First-principles data

Ru solute at the Σ5 (210)[001] STGB in bcc W, substituting for W, 1.11 solute atoms per nm²
functional: PBEsol + Landauer transport
remark: the same calculation in r2SCAN missed its lab check on pure metals' clean boundaries; may not be converged
solute-induced increase in specific grain boundary resistance: -0.030 fΩ m²
RA: 1.30 fΩ m²
mean electron reflectance: 54.9 %
conductance per area from the Landauer formula: 0.4214 ×10¹⁵ S/m²